First-principles data

EuZn2P2 (No. 164) was studied in DFT (r2SCAN), where its modulus of rigidity (G) equals 47.1 GPa and its Young's modulus E equals 116 GPa.
BaRuO4 (Pnma) was studied in DFT (PBEsol), where its volume equals 15.9 Å^3/atom.
Within DFT (r2SCAN), Cs3Cr4O12 (R3) (remark: the magnetic order is undecided) is found to have a net magnetization of 0.16 μB per atom.
Within DFT (PBEsol), Au$_{3}$Rb$_{5}$S$_{4}$ (C2, monoclinic) is found to have a theoretical bandgap energy of 2.25 eV.